* PdAu2Bi (P4/mmm): DFT (r2SCAN) D(E_F) 0.36 per eV per atom
* Sr₅Si₃F (I4/mcm): DFT (r2SCAN) fractional change in magnetic moment per fractional change in volume 0.87, bulk modulus under hydrostatic loading 38.8 GPa
* NpBi₂Cs₃S₆ (C2/m): r2SCAN+rVV10 maximum integrated spin magnetization within an atomic sphere 3.66 μ_B
* Zn₂CdK₂S₄ (C2/m): DFT (r2SCAN) V_zz at the Zn nucleus -3.52 ×10²¹ V/m², (V_xx − V_yy)/V_zz at the Zn site 0.86, Zn NQCC (absolute value) 10.4 MHz, highest zero-field quadrupole resonance frequency of the Zn nuclei 2.81 MHz